[r2SCAN+U] Al2Ni4O25Ti9 (space group P2_1/m): max. atomic moment = 1.67 μ_B, μ0M = 0.00 T, magnetic energy difference ΔE = E_other − EFM (lowest-energy other order) = -2 meV per magnetic atom
[r²SCAN] B2NiRhTa2 (space group Pmn2_1): volume per atom = 11.6 Å³ per atom
[r²SCAN] NiPb (space group P4/nmm), (1 0 1)-oriented surface, non-spin-polarized: vacuum work function = 3.93 eV
[r²SCAN] L10 CoNi (space group P4/mmm), (1 0 1)-oriented surface: vacuum work function = 5.00 eV
[r²SCAN] AlSbTeZn (space group R3m): ΔEf = -0.41 eV per atom
[HSE] Ba2P2SnTe (space group Pnma): calculated Eg = 0.76 eV
[r2SCAN+rVV10] B2BaHfO6 (space group R-3): ΔEf = -3.25 eV per atom
[r2SCAN+rVV10] BeMgTe2 (space group I-42d): shear modulus = 23 GPa, E-modulus = 59 GPa
[r2SCANh] Cr2La3O12Ru2Sr (space group P1): net magnetic moment μ = 0.15 μ_B/atom
[r²SCAN] OSc2Zr (space group Cmmm), (1 0 0)-oriented surface: surface energy γ = 1.30 J m-2
[r²SCAN] Pd4Sb (space group I4/m): mass per unit volume = 11.41 g cm⁻³, E_compound − E_competing phases = 15 meV/atom, E_coh per atom = 4.13 eV per atom, DOS at EF = 0.46 per eV per atom
[r²SCAN] Mn2Os3Si (space group P-62m), (10-13)-oriented surface: surface energy γ = 2.35 J m-2